DFT results

We ran PBEsol on rescaled r2SCAN geometries on a freestanding 1.73-nm-thick (111)-oriented thin film of nickel monoaluminide (NiAl) [Pm-3m] (21-atomic-layer slab, Al termination on both surfaces, 300 K, current ∥ [1-21]) (remark: not checked against measurements) and found that its Sharvin conductance per unit width is 16.2 G₀/nm, its G$_{ballistic}$/A is 0.722 ×10¹⁵ S/m², its ballistic conductance per unit area relative to bulk is 0.688 and its conductivity relative to bulk at the same constant relaxation time is 0.601.
We ran TASK on r2SCAN+rVV10 geometries on a shorted FeCAP made of (001)-oriented Pca21 Hf$_{0.5}$Zr$_{0.5}$O$_{2}$ and (111)-oriented, tantalum-terminated TaN electrodes (8 cation layers, ordered alloy, rock-salt TaN strained to match the film, abrupt interfaces, single domain, polarization referenced to cubic fluorite) (remark: not checked against measurements; an electrode reconstructed) and found that its out-of-plane electric field in the film (negative when opposite to the polarization) is 4.2 MV/cm.
We ran PBEsol on r2SCAN geometries on the I1 stacking fault on (0001) in ZnO [P63mc] (remark: not checked against measurements) and found that its planar fault energy is 26.7 mJ/m².
When layered hexagonal (held flat) GaN with Zn on 4.17% of the cation sites and Nb on 2.08% of the cation sites (stress-free, one quasi-random Ga45Zn2NbN48 cell) is calculated with r2SCAN+rVV10, the mean atomic charge of Ga from Bader analysis is 1.70 e, the mean atomic charge of Zn from Bader analysis is 1.14 e, the mean atomic charge of Nb from Bader analysis is 2.40 e and the mean atomic charge of N from Bader analysis is -1.70 e.
When the Σ49 (853)[-111] symmetric tilt grain boundary in fcc Ir is calculated with DFT-PBEsol (remark: not checked against measurements), the work of separation is 4.84 J/m².
We ran harmonic transition-state theory on optB88-vdW//rev-vdW-DF2 on the reaction Ta(CH3)3(NH3)Cl2* → Ta(CH3)3Cl2* + NH3* on N-terminated ε-TaN(10-11) (remark: the same calculation in rev-vdW-DF2 missed its lab check on barriers; the barrier may be far too high, as the path may not begin at the reactant's lowest pose) and found that its base-10 logarithm of the forward reaction rate constant in s⁻¹ at 200 °C is 4.1, its base-10 logarithm of the forward reaction rate constant in s⁻¹ at 300 °C is 5.9, its base-10 logarithm of the forward reaction rate constant in s⁻¹ at 400 °C is 7.2 and its log10 of the reverse rate constant in s⁻¹ at 300 °C, per site at unit coverages is -4.9.
When Mo(CO)6 adsorbed on a full inhibitor layer of bis(dimethylamino)dimethylsilane (bound by SiMe2(NMe2)2 → SiC6H17N2* + ½ H2; 2.0 per nm²) on bare Mo(110) (1.54 nm² cell, gas at 10 Pa) is calculated with transition-state theory on rev-vdW-DF2//r2SCAN+rVV10 (remark: not checked against measurements; with estimated vibrations), the log₁₀ of the equilibrium fractional surface coverage of the undissociated molecule at 250 °C, reactions excluded is -9.1.
We ran r2SCAN+rVV10//rev-vdW-DF2 on dissociation of adsorbed SiCl$_{2}$F into SiCl$_{2}$* and F* on Si-terminated TaSi$_{2}$(10-12) (remark: the same calculation in rev-vdW-DF2 missed its lab check; the saddle has no imaginary mode on a rigid slab; the top lies below the separated reactants or products) and found that its transition-state energy relative to the adsorbed reactant is 0.24 eV.